SiOCH, modeled as methylated amorphous SiO2 with 2.8 Si-CH3 and 1.4 OH per nm², reaction O-H* + Mo(MeCp)(CO)2(NO) → O-Mo(CO)2(NO)* + MeCpH (Mo(MeCp)(CO)2(NO) = dicarbonyl(methylcyclopentadienyl)(nitrosyl)molybdenum), surface cell area 1.45 nm² | r²SCAN+rVV10 (remark: this method missed its lab check on barriers; one patch of a glass that a learned potential made; the slab may have a lower form) | activation barrier from the adsorbed state 1.32 eV | transition-state energy referenced to the reactants at infinite separation 0.49 eV